DFT results

neutral Si–O bond hydrolysis in Si(OH)2F–OSiH3 (SiO2 cluster model) in water, associative reaction in pure water with 4 more waters included explicitly
functional: ωB97M-V/SMD//B3LYP-D4
remark: this method missed its lab check
electronic energy of the third intermediate relative to the separated reactants (adduct): -14.2 kJ/mol
electronic energy of the fourth transition state relative to the separated reactants (Si-O breaks): -15.8 kJ/mol
electronic energy of the product complex relative to the separated reactants: -37.6 kJ/mol

aqueous reaction of HF2⁻ and NH4⁺ with Si(NH2)2(OH)-N(SiH3)2 (a model cluster for Si3N4) that breaks the Si–N bond, microsolvated by 3 additional H2O, c(preassociated etchant) = 1 mol/L, associative path
functional: ωB97M-V/SMD//B3LYP-D4
remark: this method missed its lab check
electronic energy of the third intermediate relative to the separated reactants (adduct): -144.1 kJ/mol
electronic energy of the fourth transition state relative to the separated reactants (H transfer): -86.5 kJ/mol
electronic energy of the fourth intermediate relative to the separated reactants (adduct): -99.2 kJ/mol
electronic energy of the fifth transition state relative to the separated reactants (H transfer): -60.6 kJ/mol
electronic energy of the fifth intermediate relative to the separated reactants (adduct): -82.1 kJ/mol
electronic energy of the sixth transition state relative to the separated reactants (Si-N breaks): -63.9 kJ/mol

H3O⁺-promoted hydrolysis of the Si–N bond of the Si3N4 model cluster Si(NH2)2(OH)-NHSiH3 in water, 6 added explicit waters, c(etchant) = 1 mol/L, along the associative path
functional: ωB97M-V/SMD//B3LYP-D4
remark: this method missed its lab check
electronic energy of the third intermediate relative to the separated reactants (adduct): -157.6 kJ/mol
electronic energy of the fourth transition state relative to the separated reactants (2 H transfers): -91.5 kJ/mol
electronic energy of the fourth intermediate relative to the separated reactants (adduct): -92.7 kJ/mol
electronic energy of the fifth transition state relative to the separated reactants (H transfer): -79.8 kJ/mol
electronic energy of the fifth intermediate relative to the separated reactants (adduct): -107.1 kJ/mol
electronic energy of the sixth transition state relative to the separated reactants (Si-N breaks): -86.3 kJ/mol

the aqueous cleavage of the Si-O bond of Si(OSiH3)2F-OSiH3 (a cluster model of SiO2) by water (helped by H3PO4), 3 further explicit waters, etchant at 1 mol/L, associative path
functional: ωB97M-V/SMD//B3LYP-D4
remark: this method missed its lab check
electronic energy of the third intermediate relative to the separated reactants (adduct): -14.9 kJ/mol

Si-N cleavage by F⁻(aq) + NH4⁺(aq) in Si(NHSiH3)2(NH2)-NHSiH3 (SiN cluster model), microsolvated by 3 additional H2O, c(preassociated etchant) = 1 mol/L, associative path
functional: ωB97M-V/SMD//B3LYP-D4
remark: this method missed its lab check
electronic energy of the third intermediate relative to the separated reactants (adduct): -48.2 kJ/mol
electronic energy of the fourth transition state relative to the separated reactants (Si-N breaks): -38.3 kJ/mol
electronic energy of the product complex relative to the separated reactants: -111.8 kJ/mol